TiAu4 in I4/m (temperature: 1000) was studied in PET-OMat, where its maximum minus minimum axial CTE (300–1000 K, uMLIP MD) equals 8.3 ×10⁻⁶ K⁻¹.